Computed values

Compound; System; Theory; Remark; Energy of adsorption before reaction (negative = favourable) [eV]; Energy of reaction (infinitely separated reactants to product) [eV]; Product energy relative to the separated reactants at the best site found [eV]
Si0.5Ge0.5(100), with OH on each dimer's Si and H on its Ge, on alternate sides of the row; etch step (*Ge)(*GeH)(*Si)Si(OH) + H2O(g) → (*GeH)(*Si)Si(OH)2 + *GeH (H2O breaking the Si-Ge back bond), at the Si that starts bonded to O at 1.66, Si at 2.36, Ge at 2.39 and Ge at 2.47 Å, whose 2.39 Å bond breaks, 1.22 nm² cell; RPBE//r2SCAN+rVV10; "not checked against measurements; one random arrangement of the alloy"; -0.26; 0.30; 0.23